Co3Rh (space group Cmmm) was studied in DFT (PBE), where its formation enthalpy equals 0.06 eV atom⁻¹.